{"formula": "N_O in amorphous Ga-Zn oxide (Ga:Zn = 5:1)", "case": "mean over sites", "xc": "HSE06 hybrid DFT", "remark": "a learned potential made the glass; not checked against measurements, and a related check on crystals missed", "E(-1/+1) - E_VBM [eV]": 1.87}